NiAuIn4 (P4/mmm)
functional: DFT-PBEsol
DOS near E$_{F}$ (about ±0.2 eV): 0.364 states/eV per atom

(010) orthorhombic Ti$_{3}$Mo$_{2}$Pt surface (Cmmm, #65), film 19.9 angstroms in thickness
functional: hybrid DFT (HSE06)
DOS near E$_{F}$ (about ±0.2 eV): 0.696 states/eV per atom

PdAgSn$_{2}$, (11$\bar{2}$0)-cut slab, thickness ~10 Å, Bi replacing the outermost Sn atoms
functional: optB88-vdW
DOS near E$_{F}$ (about ±0.2 eV): 0.418 states/eV per atom

trigonal Sr$_{2}$RuGa$_{6}$ (P$\bar{3}$, #147), point defect Sn$_{Ga}$, 1 out of 18
functional: r2SCAN+SOC
DOS near E$_{F}$ (about ±0.4 eV): 0.398 states/eV per atom

(001) orthorhombic IrAg$_{2}$Zn$_{8}$ surface (Immm, #71), film 11.4 angstroms in thickness
functional: DFT (LDA)
remark: doubtful: it includes the strain energy of another functional's geometry
surface energy per unit area: 1.6 J/m²

(100) tetragonal LaFeSi$_{3}$ surface (I4mm, #107), film 8.3 angstroms in thickness
functional: hybrid DFT (HSE06)
remark: doubtful: it includes the strain energy of another functional's geometry
surface energy per unit area: 1.4 J/m²

tetragonal Ga$_{2}$S$_{2}$Te (I4$_{1}$md, #109)
functional: DFT-PBEsol
Hill-averaged shear modulus G$_{H}$: 19.93 GPa
Hill-averaged Young's modulus: 48.19 GPa
elastic stiffness coefficient c$_{11}$: 58.62 GPa
elastic stiffness coefficient c$_{12}$: 13.14 GPa
elastic stiffness coefficient c$_{13}$: 13.44 GPa
elastic stiffness coefficient c$_{33}$: 51.76 GPa

(110) tetragonal Ta$_{5}$W$_{4}$Pt surface (P4/mmm, #123), film 9.1 angstroms in thickness
functional: HSE12
calculated VBM–CBM gap: 0.0 eV

La14YAl (P4/mmm), neutral La vacancy (site 1 of 5), 32-atom cell
functional: r2SCAN+rVV10+SOC
DOS near E$_{F}$ (about ±0.4 eV): 1.371 states/eV per atom

(110) cubic ScZrNi$_{2}$ surface (Fm$\bar{3}$m, #225), film 11.1 angstroms in thickness
functional: DFT-PBEsol
DOS near E$_{F}$ (about ±0.2 eV): 0.869 states/eV per atom

tetragonal PdPtCu$_{2}$ (P4/mmm, #123)
functional: WC
remark: doubtful: it includes the strain energy of another functional's geometry
ΔE$_{mix}$ vs. Pm$\bar{3}$m PdCu and Pm$\bar{3}$m PtCu: -10.69 meV atom⁻¹

trigonal InAl$_{2}$As$_{3}$ (P3m1, #156), point defect Va$_{As}^{×}$ (site 3 of 6), 36-atom supercell
functional: RS-DDH
remark: doubtful
total spin moment per cell: 1 Bohr magnetons

ScIn4N5 (I4/m), (100) surface, 7.3 Å film
functional: DFT-PBEsol
remark: doubtful: the cells may differ in a second way, such as a distortion that only some of them made, so their differences needn't come from the stated change
workfunction: 4.5 eV

hexagonal HfWN$_{2}$ (P$\bar{6}$, #174)
functional: DFT-PBEsol
mean atomic volume: 11 Å3/atom

monoclinic Y$_{5}$ScSb$_{6}$ (C2/m, #12), point defect Ge$_{Sb}$ (site 2 of 2), 1 out of 18
functional: BLYP
remark: doubtful: it includes the strain energy of another functional's geometry
ΔE$_{sub}$: 0.9 eV

hexagonal Hf$_{6}$MnP$_{2}$ (P$\bar{6}$2m, #189)
functional: MS-B86bl
DOS near E$_{F}$ (about ±0.4 eV): 0.749 states/eV per atom
spin polarization near E$_{F}$: 1.60 %
maximum local spin moment: 1.267 Bohr magnetons

orthorhombic ZrNiPt$_{7}$ (Fmm2, #42)
functional: EAM (force field)
Hill-averaged shear modulus G$_{H}$: 46.89 GPa
Hill-averaged Young's modulus: 131.4 GPa
ω$_{max}$(Γ) of the simulation cell: 212.6 cm^-1
ΔE$_{mix}$ vs. I4/mmm ZrPt$_{8}$ and I4/mmm ZrNi$_{8}$: -57.79 meV atom⁻¹
Hill-averaged Poisson ratio: 0.401
isotropic aggregate V$_{P}$: 3.952 km/s

Rb2ZnP2Se6 (P-1)
functional: hybrid DFT (HSE06)
calculated largest spacing between adjacent energy levels near the Fermi level: 2.726 eV
calculated E$_{LUMO}$ − E$_{HOMO}$: 2.726 eV

(001) orthorhombic CaMgGe surface (Pnma, #62), film 8.3 angstroms in thickness
functional: hybrid DFT (HSE06)
calculated lowest direct band-gap energy E$_{dir}$: 0.322 eV

orthorhombic LaRu$_{2}$B$_{2}$ (Fddd, #70)
functional: HSE03
calculated VBM–CBM gap: 0.0 eV

rhombohedral RaMoF$_{6}$ (R$\bar{3}$m, #166), point defect O$_{F}$, 1 out of 18
functional: r2SCAN0
total spin moment per cell: 5 Bohr magnetons
maximum local spin moment: 1.270 Bohr magnetons

tetragonal MgPd$_{7}$As$_{2}$Te$_{2}$ (I4/mmm, #139), point defect S$_{Te}$, 1 out of 4
functional: DFT (r2SCAN)
DOS near E$_{F}$ (about ±0.4 eV): 0.404 states/eV per atom

rock-salt GaTe
functional: DFT-PBEsol
formation energy per atom: -0.2 eV/atom
experiment: GaTe (C2/m): formation enthalpy -78.8 kJ/mol (298 K, calorimetry)

orthorhombic Mg$_{4}$La$_{2}$PdAu (Amm2, #38), point defect Pt$_{Au}$, 1 out of 4
functional: DFT (r2SCAN)
cell parameter a: 8.301 Å
length of lattice vector b: 4.416 Å
c: 10.52 Å
⟨d$_{NN}$⟩ (dopant site, 9-fold coordination): 2.891 Å
ΔV$_{atom}$/V$_{atom}$: -0.638 %

trigonal RuRhCoAl$_{3}$ (P3m1, #156), point defect Si$_{Al}$ (next to 6 Al, 3 Co, 2 Rh and 3 Ru), 1 out of 18
functional: DFT (r2SCAN)
ΔE$_{sub}$: 0.1 eV

orthorhombic Nb$_{2}$Au (Fmmm, #69)
functional: DFT-PBEsol
DOS near E$_{F}$ (about ±0.4 eV): 0.646 states/eV per atom
Hill-averaged shear modulus G$_{H}$: 59.81 GPa
Hill-averaged Young's modulus: 162.6 GPa
Hill-averaged Poisson ratio: 0.359
isotropic aggregate V$_{P}$: 4.697 km/s
transverse sound velocity v$_{t}$ of the polycrystalline aggregate: 2.200 km/s

hP16-WB$_{3}$ (P6$_{3}$/mmc, #194)
functional: AM05
DOS near E$_{F}$ (about ±0.4 eV): 0.090 states/eV per atom

chalcopyrite ZnGeAs$_{2}$ (I$\bar{4}$2d, #122)
functional: hybrid DFT (HSE06)
formation energy per atom: -0.2 eV/atom
experiment: formation enthalpy -73.2 kJ/mol, or -0.19 eV/atom

chalcopyrite BeSiN$_{2}$ (I$\bar{4}$2d, #122)
functional: hybrid DFT (HSE06)
cell parameter a: 4.040 Å
c: 8.102 Å
ρ: 3.271 g/cm3
⟨d$_{NN}$⟩: 1.745 Å
mean interatomic distance between silicon and its 4 nearest neighbouring atoms: 1.738 Å
experiment: BeSiN2 (wurtzite, P63mc): density 3.24 g/cm³ (X-ray density)

monoclinic Ga$_{2}$SSe$_{2}$ (Cm, #8)
functional: DFT (r2SCAN)
calculated VBM–CBM gap: 1.8 eV

D022 NbPd$_{3}$, point defect Ta$_{Nb}$, 1 out of 9
functional: DFT-PBEsol
ΔE$_{sub}$: -0.2 eV

(10$\bar{1}$0) hexagonal Ti$_{2}$ZnAl$_{3}$ surface (P6$_{3}$/mmc, #194), film 8.9 angstroms in thickness
functional: DFT (r2SCAN)
surface energy per unit area: 1.8 J/m²